compound & system & theory & remark & result \\
\hline
uncovered (110) surface of TiO$_{2}$ with the rutile structure & ordered monolayer of the thiol C11H22S (R-SH → RS* + H*, R = undec-10-enyl, H* on a surface anion), 2.61 molecules per nm², 1 per cell & r2SCAN+rVV10 on rev-vdW-DF2 geometries & not checked against measurements; sensitive to the slab's thickness; protons moved, so the layer isn't quite the equation's product & per-molecule reaction energy ΔE$_{r}$ (from the uncoated surface and gaseous reactant, ΔE$_{r}$ < 0 favorable) -1.85 eV \\
bare Ta(110) & ordered monolayer of the carboxylic acid C3H6O2 (R-COOH → RCOO* + ½ H2, R = ethyl), 3.72 molecules per nm², 2 per cell & r2SCAN+rVV10 on rev-vdW-DF2 geometries & not checked against measurements; a carboxylate has bent over, and binds through its carbon too & per-molecule reaction energy ΔE$_{r}$ (from the uncoated surface and gaseous reactant, ΔE$_{r}$ < 0 favorable) -3.97 eV \\
clean (100) facet of TiN & ordered monolayer of the alkyne C12H5F17 (R-C≡CH → RCC* + ½ H2, R = 1H,1H,2H,2H-perfluorodecyl), 2.8 molecules per nm², 1 per cell & rev-vdW-DF2 & not checked against measurements & per-molecule reaction energy ΔE$_{r}$ (from the uncoated surface and gaseous reactant, ΔE$_{r}$ < 0 favorable) -0.98 eV; ΔE$_{rxn}$ per unit area (vs uncoated surface + gas, negative if exothermic) -2.7 eV/nm²; bare-surface work function Φ$_{0}$ 3.20 eV \\
clean (10$\bar{1}$0) facet of GaN & ordered monolayer of the phosphonic acid C10H6F17O3P (R-PO(OH)2 → RPO3H* + H*, R = 1H,1H,2H,2H-perfluorodecyl, H* on a surface anion), 2.43 molecules per nm², 2 per cell & r2SCAN+rVV10 on rev-vdW-DF2 geometries & not checked against measurements; protons moved, so the layer isn't quite the equation's product & per-molecule reaction energy ΔE$_{r}$ (from the uncoated surface and gaseous reactant, ΔE$_{r}$ < 0 favorable) -6.27 eV \\